Simulation summary

| Formula | System | Functional | Remark | Result |
|---|---|---|---|---|
| amorphous multicomponent oxide with In, Ga and Zn cations in a mole ratio of 4:2:3 | O atom (bonded to 1 In and 2 Ga; 3.59 Å from the defect) at an O vacancy (charge 0; the missing O was bonded to 3 In; nearest metals In at 1.6 Å, In at 2.0 Å, In at 2.2 Å, Ga at 3.0 Å and Zn at 3.2 Å) | DFT-r2SCAN | not checked against measurements; a learned potential made the glass; with the core hole its sign may differ | initial-state contribution to the O 1s binding energy shift from the average over O atoms in the defect-free film 0.19 eV; ΔEB(O 1s, initial state) with respect to the same site in the defect-free cell -0.03 eV |
| amorphous Ga-Zn oxide (Ga:Zn = 5:1) | O atom (bonded to 3 Ga; 2.98 Å from the defect) at interstitial H (charge -1; as a hydroxyl; nearest metals Ga at 2.3 Å, Zn at 2.4 Å, Ga at 2.5 Å, Ga at 2.6 Å and Ga at 2.7 Å) | DFT-r2SCAN | not checked against measurements; a learned potential made the glass; metals trap two of the electrons, and in HSE06 such forms are almost never as stable as charge +1; includes a lasting rearrangement of the glass; without the cell's charged background, about 0.2 eV higher per unit of positive charge; with the core hole its sign may differ | initial-state contribution to the O 1s binding energy shift from the average over O atoms in the defect-free film -0.06 eV; ΔEB(O 1s, initial state) with respect to the same site in the defect-free cell -0.39 eV |
| amorphous multicomponent oxide with In, Ga and Zn cations in a mole ratio of 1:2:1 | O atom (bonded to 3 Ga; 2.45 Å from the defect) at interstitial H (charge +1; as a hydroxyl; nearest metals Ga at 2.5 Å, In at 2.7 Å, Zn at 2.7 Å, In at 2.9 Å and Ga at 2.9 Å) | DFT-r2SCAN | not checked against measurements; a learned potential made the glass; without the cell's charged background, about 0.2 eV higher per unit of positive charge; with the core hole its sign may differ | initial-state contribution to the O 1s binding energy shift from the average over O atoms in the defect-free film 0.28 eV; ΔEB(O 1s, initial state) with respect to the same site in the defect-free cell -0.09 eV |
| amorphous InGaZnO4 (cooled at 3 K/ps) | O atom (bonded to 2 In, 1 Ga and 1 Zn; 3.50 Å from the defect) at an O vacancy (charge +2; the missing O was bonded to 2 Ga and 1 Zn; nearest metals Ga at 1.9 Å, Ga at 2.0 Å, Zn at 2.7 Å, Zn at 2.8 Å and Zn at 3.2 Å) | DFT-r2SCAN | not checked against measurements; a learned potential made the glass; without the cell's charged background, about 0.2 eV higher per unit of positive charge; with the core hole its sign may differ | initial-state contribution to the O 1s binding energy shift from the average over O atoms in the defect-free film 0.34 eV; ΔEB(O 1s, initial state) with respect to the same site in the defect-free cell -0.14 eV |
| amorphous multicomponent oxide with In, Ga and Zn cations in a mole ratio of 1:3:2 | O atom (bonded to 1 In, 1 Ga and 1 Zn; 3.29 Å from the defect) at an O vacancy holding one H (charge +1; as H on metal; the missing O was bonded to 1 In and 2 Ga; nearest metals Ga at 1.9 Å, Ga at 1.9 Å, In at 2.7 Å, Zn at 3.4 Å and In at 3.5 Å) | DFT-r2SCAN | not checked against measurements; a learned potential made the glass; without the cell's charged background, about 0.2 eV higher per unit of positive charge; with the core hole its sign may differ | initial-state contribution to the O 1s binding energy shift from the average over O atoms in the defect-free film 0.07 eV; ΔEB(O 1s, initial state) with respect to the same site in the defect-free cell 0.20 eV |
| amorphous multicomponent oxide with In, Ga and Zn cations in a mole ratio of 1:1:2 | O atom (bonded to 1 In and 2 Zn; 3.06 Å from the defect) at an O vacancy holding two H (charge +2; as one H on metal and a hydroxyl; the missing O was bonded to 1 In and 3 Zn; nearest metals Zn at 2.0 Å, Zn at 2.0 Å, In at 2.1 Å, Zn at 2.4 Å and Zn at 3.6 Å) | DFT-r2SCAN | not checked against measurements; a learned potential made the glass; without the cell's charged background, about 0.2 eV higher per unit of positive charge; with the core hole its sign may differ | initial-state contribution to the O 1s binding energy shift from the average over O atoms in the defect-free film -0.51 eV; ΔEB(O 1s, initial state) with respect to the same site in the defect-free cell 0.13 eV |
| amorphous multicomponent oxide with In, Ga and Zn cations in a mole ratio of 1:4:1 | O atom (bonded to 1 In and 3 Ga; 3.70 Å from the defect) at interstitial H (charge +1; as a hydroxyl; nearest metals In at 2.5 Å, In at 2.7 Å, Ga at 3.0 Å, In at 3.2 Å and In at 3.3 Å) | DFT-r2SCAN | not checked against measurements; a learned potential made the glass; without the cell's charged background, about 0.2 eV higher per unit of positive charge; with the core hole its sign may differ | initial-state contribution to the O 1s binding energy shift from the average over O atoms in the defect-free film 1.08 eV; ΔEB(O 1s, initial state) with respect to the same site in the defect-free cell 0.56 eV |
| a-InZnO (In:Zn = 5:1) | O atom (bonded to 3 In; 3.71 Å from the defect) at interstitial H (charge -1; as a hydroxyl; nearest metals In at 2.4 Å, In at 2.6 Å, In at 2.6 Å, In at 2.9 Å and In at 3.0 Å) | DFT-r2SCAN | not checked against measurements; a learned potential made the glass; it may ionize in a larger cell; metals trap two of the electrons, and in HSE06 such forms are almost never as stable as charge +1; includes a lasting rearrangement of the glass; without the cell's charged background, about 0.2 eV higher per unit of positive charge; with the core hole its sign may differ | initial-state contribution to the O 1s binding energy shift from the average over O atoms in the defect-free film -0.13 eV; ΔEB(O 1s, initial state) with respect to the same site in the defect-free cell 0.21 eV |
| amorphous In-Ga oxide (In:Ga = 1:5) | O atom (bonded to 3 In and 1 Ga; to 2 In and 1 Ga without the defect; 2.48 Å from the defect) at interstitial H (charge -1; as H on metal; nearest metals Ga at 1.6 Å, In at 2.5 Å, Ga at 3.0 Å, Ga at 3.2 Å and Ga at 3.5 Å) | DFT-r2SCAN | not checked against measurements; a learned potential made the glass; usually not the lowest form at this charge; without the cell's charged background, about 0.2 eV higher per unit of positive charge; with the core hole its sign may differ | initial-state contribution to the O 1s binding energy shift from the average over O atoms in the defect-free film -0.59 eV; ΔEB(O 1s, initial state) with respect to the same site in the defect-free cell -0.53 eV |
| amorphous multicomponent oxide with In, Ga and Zn cations in a mole ratio of 2:1:2 | O atom (bonded to 1 In and 3 Zn; 3.14 Å from the defect) at an O vacancy (charge 0; the missing O was bonded to 2 In and 2 Zn; nearest metals Zn at 1.8 Å, In at 1.9 Å, Zn at 2.2 Å, In at 2.5 Å and In at 2.9 Å) | DFT-r2SCAN | not checked against measurements; a learned potential made the glass; it may ionize in a larger cell; with the core hole its sign may differ | initial-state contribution to the O 1s binding energy shift from the average over O atoms in the defect-free film 0.14 eV; ΔEB(O 1s, initial state) with respect to the same site in the defect-free cell 0.08 eV |
| amorphous multicomponent oxide with In, Ga and Zn cations in a mole ratio of 10:1:1 | O atom (bonded to 4 In; 3.79 Å from the defect) at an O vacancy holding two H (charge 0; as two H on metals; the missing O was bonded to 3 In; nearest metals In at 1.7 Å, In at 2.3 Å, In at 2.3 Å, In at 3.1 Å and In at 3.6 Å) | DFT-r2SCAN | not checked against measurements; a learned potential made the glass; with the core hole its sign may differ | initial-state contribution to the O 1s binding energy shift from the average over O atoms in the defect-free film 0.12 eV; ΔEB(O 1s, initial state) with respect to the same site in the defect-free cell 0.09 eV |
| amorphous In-Ga-Zn oxide (In:Ga:Zn = 5:1:3) | O atom (neighbours Zn at 1.91 Å (which has 4 O), Zn at 2.00 Å (4 O), Zn at 2.03 Å (5 O), In at 2.12 Å (5 O)), defect-free, quenched sample 1 | DFT-r2SCAN | not checked against measurements; a learned potential made the glass | initial-state contribution to the O 1s binding energy shift from the average over O atoms in the defect-free film -0.02 eV |
| amorphous multicomponent oxide with In, Ga and Zn cations in a mole ratio of 2:1:1 | O atom (bonded to 2 In and 1 Ga; 3.61 Å from the defect) at interstitial H (charge +1; as a hydroxyl; nearest metals In at 2.6 Å, In at 2.8 Å, Ga at 2.8 Å, In at 2.9 Å and Ga at 3.1 Å) | DFT-r2SCAN | not checked against measurements; a learned potential made the glass; without the cell's charged background, about 0.2 eV higher per unit of positive charge; with the core hole its sign may differ | initial-state contribution to the O 1s binding energy shift from the average over O atoms in the defect-free film -0.06 eV; ΔEB(O 1s, initial state) with respect to the same site in the defect-free cell 0.18 eV |
| amorphous multicomponent oxide with In, Ga and Zn cations in a mole ratio of 1:1:4 | O atom (bonded to 2 In, 1 Ga and 1 Zn; 2.83 Å from the defect) at an O vacancy holding one H (charge -1; as H on metal; the missing O was bonded to 1 In and 3 Zn; nearest metals Zn at 1.6 Å, Zn at 1.8 Å, In at 2.0 Å, Zn at 2.1 Å and Zn at 3.5 Å) | DFT-r2SCAN | not checked against measurements; a learned potential made the glass; it may ionize in a larger cell; metals trap two of the electrons, and in HSE06 such forms are almost never as stable as charge +1; without the cell's charged background, about 0.2 eV higher per unit of positive charge; with the core hole its sign may differ | initial-state contribution to the O 1s binding energy shift from the average over O atoms in the defect-free film 0.46 eV; ΔEB(O 1s, initial state) with respect to the same site in the defect-free cell -0.03 eV |
| glassy Ga2O3 | O atom (bonded to 3 Ga; 2.74 Å from the defect) at an O vacancy holding one H (charge +1; as H on metal; the missing O was bonded to 3 Ga; nearest metals Ga at 1.7 Å, Ga at 1.8 Å, Ga at 2.4 Å, Ga at 3.0 Å and Ga at 3.1 Å) | DFT-r2SCAN | not checked against measurements; a learned potential made the glass; includes a lasting rearrangement of the glass; without the cell's charged background, about 0.2 eV higher per unit of positive charge; with the core hole its sign may differ | initial-state contribution to the O 1s binding energy shift from the average over O atoms in the defect-free film 0.23 eV; ΔEB(O 1s, initial state) with respect to the same site in the defect-free cell 0.12 eV |
| amorphous multicomponent oxide with In, Ga and Zn cations in a mole ratio of 4:1:1 | O atom (bonded to 3 In; 3.55 Å from the defect) at an O vacancy (charge 0; the missing O was bonded to 3 In; nearest metals In at 1.5 Å, In at 1.9 Å, In at 2.9 Å, In at 3.5 Å and In at 3.7 Å) | DFT-r2SCAN | not checked against measurements; a learned potential made the glass; the structure isn't a minimum in HSE06; with the core hole its sign may differ | initial-state contribution to the O 1s binding energy shift from the average over O atoms in the defect-free film 0.05 eV; ΔEB(O 1s, initial state) with respect to the same site in the defect-free cell -0.03 eV |
| a-InGaO (In:Ga = 1:1) | O atom (bonded to 1 In and 3 Ga; 1.80 Å from the defect) at an O vacancy holding two H (charge +2; as one H on metal and a hydroxyl; the missing O was bonded to 1 In and 2 Ga; nearest metals Ga at 1.6 Å, In at 2.1 Å, Ga at 2.7 Å, Ga at 3.0 Å and In at 3.2 Å) | DFT-r2SCAN | not checked against measurements; a learned potential made the glass; without the cell's charged background, about 0.2 eV higher per unit of positive charge; with the core hole its sign may differ | initial-state contribution to the O 1s binding energy shift from the average over O atoms in the defect-free film 0.03 eV; ΔEB(O 1s, initial state) with respect to the same site in the defect-free cell 0.29 eV |
| a-InZnO (In:Zn = 1:1) | O atom (bonded to 3 In and 1 Zn; 2.77 Å from the defect) at interstitial H (charge -1; as H on metal; nearest metals In at 1.8 Å, Zn at 2.3 Å, Zn at 2.7 Å, Zn at 2.9 Å and Zn at 3.0 Å) | DFT-r2SCAN | not checked against measurements; a learned potential made the glass; usually not the lowest form at this charge; includes a lasting rearrangement of the glass; without the cell's charged background, about 0.2 eV higher per unit of positive charge; with the core hole its sign may differ | initial-state contribution to the O 1s binding energy shift from the average over O atoms in the defect-free film 0.16 eV; ΔEB(O 1s, initial state) with respect to the same site in the defect-free cell 0.01 eV |
| amorphous multicomponent oxide with In, Ga and Zn cations in a mole ratio of 2:3:1 | O atom (bonded to 1 In and 2 Ga; 3.36 Å from the defect) at an O vacancy (charge 0; the missing O was bonded to 2 In and 1 Ga; nearest metals In at 2.2 Å, In at 2.3 Å, Ga at 2.9 Å, In at 3.0 Å and Zn at 3.4 Å) | DFT-r2SCAN | not checked against measurements; a learned potential made the glass; it may ionize in a larger cell; with the core hole its sign may differ | initial-state contribution to the O 1s binding energy shift from the average over O atoms in the defect-free film -0.40 eV; ΔEB(O 1s, initial state) with respect to the same site in the defect-free cell -0.21 eV |
| amorphous Ga-Zn oxide (Ga:Zn = 1:1) | O atom (bonded to 1 Ga and 2 Zn; 2.88 Å from the defect) at an O vacancy holding two H (charge 0; as two H on metals; the missing O was bonded to 2 Ga and 2 Zn; nearest metals Ga at 1.9 Å, Zn at 2.3 Å, Zn at 2.7 Å, Zn at 3.0 Å and Ga at 3.0 Å) | DFT-r2SCAN | not checked against measurements; a learned potential made the glass; with the core hole its sign may differ | initial-state contribution to the O 1s binding energy shift from the average over O atoms in the defect-free film -0.41 eV; ΔEB(O 1s, initial state) with respect to the same site in the defect-free cell -0.19 eV |
| amorphous multicomponent oxide with In, Ga and Zn cations in a mole ratio of 3:1:1 | O atom (of a hydroxyl; neighbours In at 2.14 Å (which has 6 O), In at 2.34 Å (6 O), In at 2.43 Å (5 O); H at 0.969 Å; 0.97 Å from the defect) at interstitial H (charge +1; as a hydroxyl; nearest metals In at 2.5 Å, In at 2.8 Å, In at 2.9 Å, In at 3.1 Å and In at 3.1 Å) | DFT-r2SCAN | not checked against measurements; a learned potential made the glass; without the cell's charged background, about 0.2 eV higher per unit of positive charge; with the core hole its sign may differ | initial-state contribution to the O 1s binding energy shift from the average over O atoms in the defect-free film 1.19 eV; ΔEB(O 1s, initial state) with respect to the same site in the defect-free cell 1.64 eV |
| a-GaZnO (Ga:Zn = 1:2) | O atom (bonded to 1 Ga and 2 Zn; to 1 Ga and 3 Zn without the defect; 2.85 Å from the defect) at an O vacancy (charge +2; the missing O was bonded to 1 Ga and 2 Zn; nearest metals Zn at 2.5 Å, Zn at 2.5 Å, Ga at 2.9 Å, Ga at 3.1 Å and Ga at 3.4 Å) | DFT-r2SCAN | not checked against measurements; a learned potential made the glass; includes a lasting rearrangement of the glass; without the cell's charged background, about 0.2 eV higher per unit of positive charge; with the core hole its sign may differ | initial-state contribution to the O 1s binding energy shift from the average over O atoms in the defect-free film 0.26 eV; ΔEB(O 1s, initial state) with respect to the same site in the defect-free cell 0.25 eV |
| glassy In2O3 | O atom (bonded to 4 In; 3.74 Å from the defect) at interstitial H (charge +1; as a hydroxyl; nearest metals In at 2.6 Å, In at 2.6 Å, In at 2.8 Å, In at 2.8 Å and In at 3.5 Å) | DFT-r2SCAN | not checked against measurements; a learned potential made the glass; without the cell's charged background, about 0.2 eV higher per unit of positive charge; with the core hole its sign may differ | initial-state contribution to the O 1s binding energy shift from the average over O atoms in the defect-free film 0.20 eV; ΔEB(O 1s, initial state) with respect to the same site in the defect-free cell 0.06 eV |
| a-InZnO (In:Zn = 1:3) | O atom (bonded to 1 In and 3 Zn; 3.42 Å from the defect) at interstitial H (charge +1; as a hydroxyl; nearest metals Zn at 2.4 Å, Zn at 2.4 Å, Zn at 2.5 Å, Zn at 2.9 Å and Zn at 2.9 Å) | DFT-r2SCAN | not checked against measurements; a learned potential made the glass; without the cell's charged background, about 0.2 eV higher per unit of positive charge; with the core hole its sign may differ | initial-state contribution to the O 1s binding energy shift from the average over O atoms in the defect-free film 0.56 eV; ΔEB(O 1s, initial state) with respect to the same site in the defect-free cell 0.10 eV |
| amorphous multicomponent oxide with In, Ga and Zn cations in a mole ratio of 3:1:2 | O atom (bonded to 3 In and 1 Zn; 3.14 Å from the defect) at an O vacancy (charge +2; the missing O was bonded to 2 In and 1 Ga; nearest metals Ga at 2.4 Å, In at 2.6 Å, Ga at 3.2 Å, In at 3.3 Å and Zn at 3.4 Å) | DFT-r2SCAN | not checked against measurements; a learned potential made the glass; without the cell's charged background, about 0.2 eV higher per unit of positive charge; with the core hole its sign may differ | initial-state contribution to the O 1s binding energy shift from the average over O atoms in the defect-free film 0.47 eV; ΔEB(O 1s, initial state) with respect to the same site in the defect-free cell 0.38 eV |
| a-InGaO (In:Ga = 3:1) | O atom (bonded to 2 In and 1 Ga; 3.21 Å from the defect) at an O vacancy (charge +2; the missing O was bonded to 2 In and 1 Ga; nearest metals In at 2.1 Å, Ga at 2.4 Å, In at 2.8 Å, In at 3.1 Å and In at 3.5 Å) | DFT-r2SCAN | not checked against measurements; a learned potential made the glass; includes a lasting rearrangement of the glass; without the cell's charged background, about 0.2 eV higher per unit of positive charge; with the core hole its sign may differ | initial-state contribution to the O 1s binding energy shift from the average over O atoms in the defect-free film 0.48 eV; ΔEB(O 1s, initial state) with respect to the same site in the defect-free cell 0.32 eV |
| amorphous multicomponent oxide with In, Ga and Zn cations in a mole ratio of 5:1:6 | O atom (bonded to 1 In and 2 Zn; 3.36 Å from the defect) at an O vacancy holding one H (charge +1; as H on metal; the missing O was bonded to 1 In, 1 Ga and 1 Zn; nearest metals Ga at 1.8 Å, In at 2.0 Å, Zn at 2.8 Å, In at 3.4 Å and Zn at 3.7 Å) | DFT-r2SCAN | not checked against measurements; a learned potential made the glass; without the cell's charged background, about 0.2 eV higher per unit of positive charge; with the core hole its sign may differ | initial-state contribution to the O 1s binding energy shift from the average over O atoms in the defect-free film -0.13 eV; ΔEB(O 1s, initial state) with respect to the same site in the defect-free cell 0.18 eV |